Formula & Symmetry & System & Method & Niobium Bader net charge at a total defect charge of +2 [e] & Niobium Bader net charge at a total defect charge of +1 [e] & Niobium Bader net charge at a total defect charge of 0 [e] \\
\hline
Ga7AlAs8 & F-43m & Nb on Ga's site, an ordered alloy, on the 4a site with 4 As neighbours at a mean 2.46 Å & DFT-r2SCAN & 1.45 & 1.36 & 1.23 \\